{"compound": "Ga7AlAs8 (gallium aluminum arsenide)", "space_group": "F-43m", "system": "interstitial Na atom, ordered phase of the alloy, optimal growth conditions for incorporation, Na chemical potential -0.63 eV relative to its elemental reference", "method": "r2SCAN with HSE06 band edges", "remark": "a lower state may be missing; not checked against measurements", "formation energy at the VBM for charge state +1 [eV]": 0.49, "formation energy with the Fermi level at midgap [eV]": 1.23}
{"compound": "diamond cubic Si", "space_group": "Fd-3m", "system": "Na on Si's site, in the growth that favours it most, with chemical potentials relative to the elements of -0.14 eV for Na and 0 eV for Si", "method": "r2SCAN with HSE06 band edges", "remark": "not converged with the cell's size; the defect may not keep this charge in a larger cell; not checked against measurements", "formation energy at the VBM for charge state +2 [eV]": 3.62}
{"compound": "Mg3CdTe4 (magnesium cadmium telluride)", "space_group": "P-43m", "system": "interstitial P atom, ordered phase of the alloy, optimal growth conditions for incorporation, P chemical potential -0.01 eV relative to its elemental reference", "method": "r2SCAN+rVV10 with HSE06 band edges + a polaron self-interaction correction", "remark": "a lower state may be missing; not checked against measurements", "formation energy at the VBM for charge state 0 [eV]": 2.42, "formation energy with the Fermi level at midgap [eV]": 2.42}
{"compound": "zinc-blende ZnS", "space_group": "F-43m", "system": "interstitial Pt, in the growth that favours it most, with chemical potentials relative to the elements of -0.2 eV for Pt", "method": "r2SCAN with HSE06 band edges", "remark": "a lower state may be missing; the defect may not keep this charge in a larger cell; an unsure finite-size correction; not checked against measurements", "formation energy at the VBM for charge state +3 [eV]": 1.98}
{"compound": "cubic yttrium oxide", "space_group": "Ia-3", "system": "substitutional Ca on the Y site, Wyckoff 8a site with 6 O neighbours, mean distance 2.28 Å, chemical potentials set to the elemental phases", "method": "HSE", "remark": "a hybrid suits this metal reservoir poorly; not checked against measurements", "formation energy at the VBM for charge state +1 [eV]": 3.80}
{"compound": "zinc-blende cadmium telluride", "system": "interstitial Ti atom, at the chemical-potential limit giving the lowest formation energy, Δμ(Ti) = -0.69 eV (elemental reference)", "method": "r2SCAN+rVV10 with HSE06 band edges", "remark": "a lower state may be missing; not checked against measurements", "formation energy at the VBM for charge state +2 [eV]": -0.09, "formation energy at the VBM for charge state +1 [eV]": 0.91, "formation energy with the Fermi level at midgap [eV]": 1.49}
{"compound": "ferroelectric lithium niobate", "system": "substitutional Re on the Nb site, at the chemical-potential limit giving the lowest formation energy, Δμ(Re) = -0.34 eV, Δμ(Nb) = -4.68 eV (elemental references)", "method": "r2SCAN with HSE06 band edges", "remark": "not checked against measurements", "formation energy at the VBM for charge state +2 [eV]": -5.78, "formation energy at the VBM for charge state +1 [eV]": -2.75, "formation energy at the VBM for charge state 0 [eV]": 0.52, "formation energy at the VBM for charge state -1 [eV]": 3.98, "formation energy with the Fermi level at midgap [eV]": -0.75}
{"compound": "magnesium aluminate spinel", "system": "substitutional Y on the Al site, at the chemical-potential limit giving the lowest formation energy, Δμ(Y) = -1.54 eV, Δμ(Al) = -0.12 eV (elemental references)", "method": "r2SCAN with HSE06 band edges", "remark": "not converged with the cell's size; not checked against measurements", "formation energy at the VBM for charge state 0 [eV]": 2.24, "formation energy at the VBM for charge state -1 [eV]": 9.85, "formation energy with the Fermi level at midgap [eV]": 2.24}
{"compound": "InAl3As4 (indium aluminum arsenide)", "space_group": "P-43m", "system": "interstitial P atom, ordered phase of the alloy, optimal growth conditions for incorporation, P chemical potential -0.24 eV relative to its elemental reference", "method": "r2SCAN with HSE06 band edges", "remark": "a lower state may be missing; not checked against measurements", "formation energy at the VBM for charge state +2 [eV]": 2.75, "formation energy at the VBM for charge state +1 [eV]": 2.06, "formation energy at the VBM for charge state 0 [eV]": 3.31, "formation energy at the VBM for charge state -1 [eV]": 4.49, "formation energy with the Fermi level at midgap [eV]": 3.13}
{"compound": "Zn2SnO4", "space_group": "P4122", "system": "Pd on Zn's site, on the 4a site with 6 O neighbours at a mean 2.13 Å, in the growth that favours it most, with chemical potentials relative to the elements of -0.08 eV for Pd and -2.18 eV for Zn", "method": "r2SCAN with HSE06 band edges", "remark": "not checked against measurements", "formation energy at the VBM for charge state +2 [eV]": -3.06, "formation energy at the VBM for charge state +1 [eV]": -1.25, "formation energy at the VBM for charge state 0 [eV]": 1.55, "formation energy with the Fermi level at midgap [eV]": 0.21}
{"compound": "rhombohedral bismuth selenide", "space_group": "R-3m", "system": "substitutional Gd on the Bi site, Δμ_Gd = 0 eV, Δμ_Bi = 0 eV, relative to the elemental phases", "method": "r2SCAN+rVV10 with HSE06 band edges", "remark": "the guest's 4f shell is frozen; not checked against measurements", "formation energy at the VBM for charge state +2 [eV]": -3.29, "formation energy at the VBM for charge state 0 [eV]": -4.15, "formation energy with the Fermi level at midgap [eV]": -4.15}
{"compound": "MgZnSe2", "space_group": "P-4m2", "system": "Be on Mg's site, an ordered alloy, in the growth that favours it most, with chemical potentials relative to the elements of -1.81 eV for Be and -2.88 eV for Mg", "method": "r2SCAN+rVV10 with HSE06 band edges", "remark": "not checked against measurements", "formation energy at the VBM for charge state +2 [eV]": 0.49, "formation energy at the VBM for charge state 0 [eV]": 0.17, "formation energy with the Fermi level at midgap [eV]": 0.17}
{"compound": "GaAl3P4 (gallium aluminum phosphide)", "space_group": "P-43m", "system": "substitutional Cu on the Ga site, ordered phase of the alloy, optimal growth conditions for incorporation, chemical potentials of -0.08 eV (Cu) and -0.84 eV (Ga) relative to their elemental references", "method": "r2SCAN with HSE06 band edges", "remark": "not checked against measurements", "formation energy at the VBM for charge state +1 [eV]": 1.69, "formation energy at the VBM for charge state 0 [eV]": 1.85, "formation energy at the VBM for charge state -1 [eV]": 2.65, "formation energy at the VBM for charge state -2 [eV]": 3.96, "formation energy with the Fermi level at midgap [eV]": 1.49}
{"compound": "HfZrO4 (HZO)", "space_group": "P-1", "system": "interstitial Pt atom, ordered phase of the alloy, optimal growth conditions for incorporation, Pt chemical potential 0 eV relative to its elemental reference", "method": "r2SCAN with HSE06 band edges", "remark": "a lower state may be missing; not checked against measurements", "formation energy at the VBM for charge state +2 [eV]": -1.45, "formation energy at the VBM for charge state +1 [eV]": 2.32, "formation energy at the VBM for charge state 0 [eV]": 5.09, "formation energy at the VBM for charge state -1 [eV]": 9.65, "formation energy at the VBM for charge state -2 [eV]": 13.46, "formation energy with the Fermi level at midgap [eV]": 3.93}
{"compound": "S3SeZn4", "space_group": "P-43m", "system": "interstitial Co atom, ordered phase of the alloy, optimal growth conditions for incorporation, Co chemical potential 0 eV relative to its elemental reference", "method": "r2SCAN with HSE06 band edges", "remark": "a lower state may be missing; not checked against measurements", "formation energy at the VBM for charge state +2 [eV]": -0.33, "formation energy at the VBM for charge state +1 [eV]": 0.29, "formation energy at the VBM for charge state 0 [eV]": 3.01, "formation energy at the VBM for charge state -1 [eV]": 6.11, "formation energy at the VBM for charge state -2 [eV]": 9.59, "formation energy with the Fermi level at midgap [eV]": 1.81}
{"compound": "monoclinic arsenic triselenide", "system": "interstitial O atom, at the chemical-potential limit giving the lowest formation energy, Δμ(O) = -1.94 eV (elemental reference)", "method": "r2SCAN+rVV10 with HSE06 band edges", "remark": "a lower state may be missing; not checked against measurements", "formation energy at the VBM for charge state +1 [eV]": 1.36}
{"compound": "CuAu-ordered AlAs2Ga", "system": "interstitial Ni atom, ordered phase of the alloy, optimal growth conditions for incorporation, Ni chemical potential -0.35 eV relative to its elemental reference", "method": "r2SCAN with HSE06 band edges", "remark": "a lower state may be missing; not checked against measurements", "formation energy at the VBM for charge state +2 [eV]": 1.61, "formation energy at the VBM for charge state +1 [eV]": 1.37, "formation energy at the VBM for charge state 0 [eV]": 1.81, "formation energy at the VBM for charge state -1 [eV]": 4.11, "formation energy at the VBM for charge state -2 [eV]": 5.96, "formation energy with the Fermi level at midgap [eV]": 1.81}
{"compound": "1T-HfS2", "space_group": "P-3m1", "system": "Pb on Hf's site, in the growth that favours it most, with chemical potentials relative to the elements of -1.27 eV for Pb and -5.1 eV for Hf", "method": "r2SCAN+rVV10 with HSE06 band edges", "remark": "not converged with the cell's size; not checked against measurements", "formation energy at the VBM for charge state +2 [eV]": 2.89}
{"compound": "GaAl7N8", "space_group": "Cm", "system": "Ce on Ga's site, an ordered alloy, in the growth that favours it most, with chemical potentials relative to the elements of -2.2 eV for Ce and -0.1 eV for Ga", "method": "r2SCAN with HSE06 band edges", "remark": "not checked against measurements", "formation energy at the VBM for charge state +1 [eV]": 0.43, "formation energy at the VBM for charge state 0 [eV]": 3.35, "formation energy at the VBM for charge state -1 [eV]": 8.66, "formation energy at the VBM for charge state -2 [eV]": 14.69, "formation energy with the Fermi level at midgap [eV]": 3.05}
{"compound": "bromellite (beryllium oxide)", "system": "interstitial Ta atom, at the chemical-potential limit giving the lowest formation energy, Δμ(Ta) = 0 eV (elemental reference)", "method": "r2SCAN with HSE06 band edges", "remark": "a lower state may be missing; an unsure finite-size correction; not checked against measurements", "formation energy at the VBM for charge state +5 [eV]": -6.09}
{"compound": "HfSiO4", "space_group": "I41/amd", "system": "Pd on Si's site, in the growth that favours it most, with chemical potentials relative to the elements of -0.08 eV for Pd and -7.1 eV for Si", "method": "r2SCAN with HSE06 band edges", "remark": "not converged with the cell's size; not checked against measurements", "formation energy at the VBM for charge state +2 [eV]": 2.44, "formation energy at the VBM for charge state +1 [eV]": 2.83, "formation energy at the VBM for charge state 0 [eV]": 4.26, "formation energy at the VBM for charge state -1 [eV]": 6.84, "formation energy at the VBM for charge state -2 [eV]": 10.68, "formation energy at the VBM for charge state -3 [eV]": 15.78}
{"compound": "Pb2ZrTiO6 (PZT 50/50)", "space_group": "R3m", "system": "substitutional Sr on the Pb site, Wyckoff 3a site with 9 O neighbours, mean distance 2.77 Å, under the most favourable growth conditions, Δμ_Sr = -5.91 eV and Δμ_Pb = -1.39 eV relative to the elemental phases", "method": "r2SCAN with HSE06 band edges", "remark": "a lower state may be missing; not checked against measurements", "formation energy at the VBM for charge state 0 [eV]": 0.16, "formation energy with the Fermi level at midgap [eV]": 0.16}
{"compound": "stibnite Sb2S3", "space_group": "Pnma", "system": "B on Sb's site, on the 4c site with 6 S neighbours at a mean 2.84 Å, in the growth that favours it most, with chemical potentials relative to the elements of -0.54 eV for B and -0.14 eV for Sb", "method": "r2SCAN+rVV10 with HSE06 band edges", "remark": "a lower state may be missing; not checked against measurements", "formation energy at the VBM for charge state -1 [eV]": 2.60, "formation energy at the VBM for charge state -2 [eV]": 3.73}
{"compound": "Al4AsSb3", "space_group": "P-43m", "system": "substitutional Te on the Sb site, ordered phase of the alloy, optimal growth conditions for incorporation, chemical potentials of -0.88 eV (Te) and -0.48 eV (Sb) relative to their elemental references", "method": "r2SCAN+rVV10 with HSE06 band edges + a hydrogenic model with r2SCAN's band mass", "remark": "not checked against measurements", "formation energy at the VBM for charge state 0 [eV]": 0.81}
{"compound": "GaAlSb2 (gallium aluminum antimonide)", "space_group": "P-4m2", "system": "substitutional Ni on the Ga site, ordered phase of the alloy, optimal growth conditions for incorporation, chemical potentials of -0.86 eV (Ni) and -0.41 eV (Ga) relative to their elemental references", "method": "r2SCAN+rVV10 with HSE06 band edges", "remark": "the defect may not keep this charge in a larger cell; not checked against measurements", "formation energy at the VBM for charge state +1 [eV]": 2.42, "formation energy at the VBM for charge state -3 [eV]": 5.13}
{"compound": "orthorhombic Sb2Se3", "space_group": "Pnma", "system": "interstitial Cr, in the growth that favours it most, with chemical potentials relative to the elements of -1.51 eV for Cr", "method": "r2SCAN+rVV10 with HSE06 band edges", "remark": "a lower state may be missing; not checked against measurements", "formation energy at the VBM for charge state +3 [eV]": -0.85, "formation energy at the VBM for charge state +2 [eV]": 0.01, "formation energy at the VBM for charge state +1 [eV]": 1.10, "formation energy at the VBM for charge state 0 [eV]": 2.08, "formation energy at the VBM for charge state -1 [eV]": 3.09, "formation energy at the VBM for charge state -2 [eV]": 4.46}
{"compound": "rock-salt lead selenide", "system": "substitutional Gd on the Pb site, Δμ_Gd = 0 eV, Δμ_Pb = 0 eV, relative to the elemental phases", "method": "r2SCAN+rVV10 with HSE06 band edges", "remark": "the guest's 4f shell is frozen; not checked against measurements", "formation energy at the VBM for charge state +1 [eV]": -4.12, "formation energy with the Fermi level at midgap [eV]": -3.76}
{"compound": "zinc-blende indium antimonide", "space_group": "F-43m", "system": "substitutional I on the Sb site, at the chemical-potential limit giving the lowest formation energy, Δμ(I) = -1.06 eV, Δμ(Sb) = -0.41 eV (elemental references)", "method": "r2SCAN+rVV10 with HSE06 band edges", "remark": "an unsure finite-size correction; not checked against measurements", "formation energy at the VBM for charge state +2 [eV]": 0.37, "formation energy with the Fermi level at midgap [eV]": 0.73}
{"compound": "Al8SbAs7", "space_group": "F-43m", "system": "N on Sb's site, an ordered alloy, in the growth that favours it most, with chemical potentials relative to the elements of -2.71 eV for N and 0 eV for Sb", "method": "r2SCAN with HSE06 band edges", "remark": "not checked against measurements", "formation energy at the VBM for charge state 0 [eV]": 1.66, "formation energy with the Fermi level at midgap [eV]": 1.66}
{"compound": "cubic boron phosphide", "system": "interstitial Au atom, at the chemical-potential limit giving the lowest formation energy, Δμ(Au) = 0 eV (elemental reference)", "method": "r2SCAN with HSE06 band edges", "remark": "a lower state may be missing; an unsure finite-size correction; not checked against measurements", "formation energy at the VBM for charge state +2 [eV]": 8.25}
{"compound": "ScAl7N8 (scandium aluminum nitride)", "space_group": "Cm", "system": "substitutional Au on the Sc site, ordered phase of the alloy, optimal growth conditions for incorporation, chemical potentials of 0 eV (Au) and -3.33 eV (Sc) relative to their elemental references", "method": "r2SCAN with HSE06 band edges", "remark": "the host itself is unstable; the chemical potentials are unsure; not checked against measurements", "formation energy at the VBM for charge state +2 [eV]": 2.92, "formation energy at the VBM for charge state +1 [eV]": 3.46, "formation energy at the VBM for charge state 0 [eV]": 5.14, "formation energy at the VBM for charge state -1 [eV]": 7.60, "formation energy at the VBM for charge state -2 [eV]": 10.63, "formation energy with the Fermi level at midgap [eV]": 4.93}
{"compound": "luzonite AlAs4Ga3", "space_group": "P-43m", "system": "substitutional Pb on the Al site, ordered phase of the alloy, optimal growth conditions for incorporation, chemical potentials of -0.18 eV (Pb) and -1.24 eV (Al) relative to their elemental references", "method": "r2SCAN with HSE06 band edges", "remark": "not checked against measurements", "formation energy at the VBM for charge state +1 [eV]": 0.14, "formation energy at the VBM for charge state 0 [eV]": 1.49, "formation energy at the VBM for charge state -1 [eV]": 3.21, "formation energy with the Fermi level at midgap [eV]": 0.97}